Calculated properties

r2SCAN+rVV10 on rev-vdW-DF2 geometries predicts that an ordered monolayer of the phosphonic acid C18H39O3P (R-PO(OH)2 → RPO3* + H2, R = octadecyl) on bare Al(111) surface (1-molecule cell, 3.63 molecules/nm²) (remark: not checked against measurements) has a work function of the surface without the monolayer of 4.17 eV. r2SCAN on HSE06 geometries predicts that a nearest-neighbor Mg_Hf–Zr_Hf pair in monoclinic HfO2 in #14 (charge -1, spin 1/2, about C1 symmetry, nucleus: O with 2 Hf at 2.16 to 2.23 Å and 1 Mg at 2.17 Å, with the most spin) (remark: this charge is never the stable one; in a test radical the isotropic part was over 25% off the all-electron value) has a ¹⁷O isotropic hyperfine coupling constant of -89.4 MHz and an axial component of the ¹⁷O hyperfine tensor, (A∥ − A_iso)/2 of -115 MHz. HSE06+D3(BJ) gives a regular Sn-Al bond near the interface of amorphous Al2O3 on SnO(001) (depth in SnO = 0.7 Å relative to interface 1, first-shell neighbours 1×Al, 4×O) (remark: one site in one model; shallow levels aren't counted) a stable charge from the valence band maximum to the conduction band minimum of SnO of 0.00 e. CCSD(T)//ωB97X-D3(BJ) predicts that the gas-phase oxidative addition of GeH4 to CuCl to form CuH(GeH3)Cl (remark: the same calculation in ωB97M-V missed its lab check on activation energies; a large T1 diagnostic; its basis overbinds saddles with such heavy atoms, so the barrier is probably too low) has an activation enthalpy at 298 K relative to the separated reactants on the triplet surface of 259.9 kJ/mol.